DFT results

rVV10 predicts that Rb$_2$Ca$_2$H$_4$ClF in I4/mmm has a Debye temperature Θ$_D$ from the average sound velocity of 343.5 K.
HISS predicts that Ti2PtAu in P4/mmm (on the lattice of Ti2PtPd) has a density of states within about 0.2 eV of the Fermi energy of 0.440 states/eV per atom, a spin polarisation near the Fermi level of 18.19 % and a largest single-site spin moment (m$_{max}$) of 0.899 μ_B.
HSE12 gives RbOsF$_6$ in R$\bar{3}$m (with the lattice vectors of CsOsF$_6$) (remark: without LO-TO splitting) a highest-frequency Γ mode without LO–TO splitting of 698 cm⁻¹.
r2SCAN gives Sn$_3$TeS$_2$Se$_3$ in P3m1 a density of states within about 0.2 eV of the Fermi energy of 0.141 states/eV per atom.
SevenNet-0 (machine-learned potential) gives LaAgCdSb$_2$ in P3m1 (remark: without LO-TO splitting) a highest-frequency Γ mode without LO–TO splitting of 134 cm⁻¹.
HSE06 predicts that CaCl2-type GeO2 in Pnnm (at 4.5 GPa) has a minimum optical phonon frequency ω$_{min}$ at the Γ point (imaginary modes negative) of 164.4 cm⁻¹.
LDA gives Hg$_3$S$_2$Se in Immm a density of states within about 0.2 eV of the Fermi energy of 0.446 states/eV per atom.
r2SCAN predicts that SiGeN$_2$O in P1 has a static dielectric constant ε$_0$ of 7.
SevenNet-0 (machine-learned potential) gives HfV$_2$PtS$_8$ in C2/m (with the lattice vectors of HfSn$_2$PtS$_8$) (remark: without LO-TO splitting) a highest-frequency Γ mode without LO–TO splitting of 299 cm⁻¹.
rev-vdW-DF2 predicts that CaCo$_2$Ge$_2$ in Fmmm has a volume per atom of 16 Å^3/atom.
PBEsol gives Sc3N2S in Immm a K$_0$ of 159 GPa.
optB88-vdW gives ZrAuIn in Cmcm (remark: doubtful: it includes the strain energy of another functional's geometry) an energy relative to the F$\bar{4}$3m phase of 68.59 meV per atom.
PBEsol predicts that KLiTlSb in R3m has a G$_{Hill}$ of 9.02 GPa, a VRH Young's modulus of 23.15 GPa, a second-order elastic constant C$_{11}$ of 38.98 GPa, a second-order elastic constant C$_{12}$ of 14.48 GPa and a second-order elastic constant C$_{13}$ of 10.97 GPa.
PET-MAD-S 1.6 (machine-learned potential) predicts that Zn$_7$Al in Fm$\bar{3}$m has a K$_0$ of 73 GPa.
PBEsol gives Ba6Sr2MgCa3 in Imm2 (+1.5% uniaxial strain along [100]) a minimum optical phonon frequency ω$_{min}$ at the Γ point (imaginary modes negative) of 20.06 cm⁻¹.
PBEsol predicts that InGaAl4P2As4 in Cm (+3% biaxial strain in the (100) plane) has a strain energy of 19.20 meV per atom and a mean in-plane stress σ$_∥$ (positive = tensile) of 4.317 GPa.